Computed values

Crystal; Space group; Case; Functional; Remark; Highest zone-center phonon frequency [cm-1]
rhombohedral intermetallic Ti2V3Fe; R-3m; -; HSEsol; without LO-TO splitting; 421
tetragonal Sn2SeO5; P-421c; using the Sn2SO5 cell parameters; DFT (PBEsol); without LO-TO splitting; 854
orthorhombic BaCaTi2O6 (barium calcium titanium oxide); Pmm2; -; DFT (r2SCAN); without LO-TO splitting; 802
monoclinic YAgS2 (yttrium silver sulfide); C2/m; -; PET-OMAD-S (machine-learned potential); without LO-TO splitting; 311
Mg2AgH5; Cmcm; -; PET-MAD-S 1.6 (machine-learned potential); without LO-TO splitting; 1741
hexagonal BiK3; P63/mmc; at 2 GPa; DFT (PBEsol); without LO-TO splitting; 150
tetragonal Sr2CoBiO6 (strontium cobalt bismuth oxide); I4/m; -; PET-OMat-S (machine-learned potential); without LO-TO splitting; 505
rhombohedral CuLaSbS; R-3m; -; MACE-MPA-0 (machine-learned potential); without LO-TO splitting; 241
Co2NiPd; P21/m; -; EAM (force field); without LO-TO splitting; 290
trigonal Zr3TaGe2 (zirconium tantalum germanide); P-3m1; -; PET-OMat-S (machine-learned potential); without LO-TO splitting; 237
rhombohedral intermetallic Nb2PtAl3; R-3m; -; hybrid DFT (HSE06); without LO-TO splitting; 537
tetragonal intermetallic CaAgPb2; P4/nmm; -; PET-MAD-S 1.6 (machine-learned potential); without LO-TO splitting; 164
tetragonal intermetallic Sc3Ag2In; P4/mmm; -; DFT (r2SCAN); without LO-TO splitting; 217
cubic Cs2WI6 (cesium tungsten iodide); Fm-3m; -; PET-OMat-S (machine-learned potential); without LO-TO splitting; 150
Cd3HgSeTe3; P3m1; -; Stillinger-Weber (force field); without LO-TO splitting; 236
tetragonal Ta2NiSi2 (tantalum nickel silicide); P4/mbm; -; PET-OMat-S (machine-learned potential); without LO-TO splitting; 514
Ta2Cr3; I4/mmm; -; SevenNet-0 (machine-learned potential); without LO-TO splitting; 238
cubic intermetallic ZnIn2; Fm-3m; -; DFT (PBEsol); without LO-TO splitting; 138
orthorhombic La2CoFeSi4 (lanthanum cobalt iron silicide); Amm2; -; PET-OMat-S (machine-learned potential); without LO-TO splitting; 397
triclinic C4H12F4O2Se2Sn2; P-1; -; MACE-MPA-0+D3(BJ) (machine-learned potential); without LO-TO splitting; 3094
Pb3Sn2HgTe6; C2/m; -; DFT (PBEsol); without LO-TO splitting; 112
trigonal Nb3CrAl2Si2 (niobium chromium aluminum silicide); P3m1; -; DFT (r2SCAN); without LO-TO splitting; 450
tetragonal MnPdP (manganese palladium phosphide); P4/nmm; -; MACE-MPA-0 (machine-learned potential); without LO-TO splitting; 373
monoclinic TlZn2I5 (thallium zinc iodide); C2; -; SevenNet-l3i5 (machine-learned potential); without LO-TO splitting; 187
rhombohedral Zn2KBO3F2; R32; -; SevenNet-l3i5 (machine-learned potential); without LO-TO splitting; 1231
cubic RhSi2 (rhodium silicide); Fm-3m; -; DFT (PBEsol); without LO-TO splitting; 292
trigonal Mg3HgSe3Te; P3m1; -; PET-OMat-S (machine-learned potential); without LO-TO splitting; 277
trigonal Al3In3P4As2; P3m1; -; PET-OMat-S (machine-learned potential); without LO-TO splitting; 430
UBC; Cmcm; +0.8% biaxial strain in the (001) plane; DFT (r2SCAN); without LO-TO splitting; 936
Mn3Co4; I4/mmm; -; MACE-MPA-0 (machine-learned potential); without LO-TO splitting; 247
tetragonal intermetallic Ti5Co4Al; P4/mmm; -; PET-OMat-S (machine-learned potential); without LO-TO splitting; 315
NbSi4C5; R3m; -; MACE-MPA-0 (machine-learned potential); without LO-TO splitting; 828